Formula & Space group & Case & Functional & Remark & Result \\
\hline
monoclinic ordered Ba0.75Ca0.25 & C2/m & neutral Ba monovacancy (V_Ba) (site 1 of 3), supercell size: 32 atoms & HSE03 & - & average DOS within approximately ±0.4 eV of the Fermi level 1.501 states/eV per atom \\
chalcopyrite CuAlTe2 & - & Ni replacing Al (Ni_Al), 10% Ni substitution & r²SCAN & - & cell parameter a 6.018 Å; cell length c 11.99 Å; average of the 4 shortest interatomic distances from the doping site 2.537 Å; change in cell volume per atom -0.926 % \\
monoclinic Cs2AgCoI2Cl4 & C2/m & - & GGA-PBEsol & - & E_f -1.1 eV/atom \\
hexagonal CaIrSn(10-10) slab & P-62m & 6.2-Å-thick slab & MS0 & - & computed electronic band gap 0.0 eV \\
orthorhombic Mo2RhCo & Pmmm & - & optB88-vdW & - & computed electronic band gap 0.0 eV \\
trigonal Sn2NiF6 & P-3 & ultrathin sheet, 2L & r²SCAN & - & ionization potential (IP) 6.9 eV \\
LaPd8Cu4 & C2/m & neutral Pd interstitial, 26-atom cell, from the pure elements & GGA-PBEsol & - & formation enthalpy 2.3 eV \\
tetragonal Y2Cu3Zn4Al & P-4m2 & - & GGA-PBEsol & - & average DOS within approximately ±0.4 eV of the Fermi level 0.523 states/eV per atom \\
orthorhombic Cu2GeSTe2 & Imm2 & - & r²SCAN & - & E_f -0.2 eV/atom \\
triclinic CrVP2O8F2 & P-1 & neutral F monovacancy (v_F), supercell size: 28 atoms & HSE & - & average nearest-neighbor outward relaxation at the defect site 0.235 Å; maximum host-atom displacement 0.485 Å \\
Ag5F3Br2 & C2/m & - & HSE & - & computed E_g^dir 1.574 eV \\
orthorhombic Pt3Ni4(010) slab & Immm & 7.1-Å-thick slab & WC & doubtful: it includes the strain energy of another functional's geometry & surface formation energy 2.7 J/m2 \\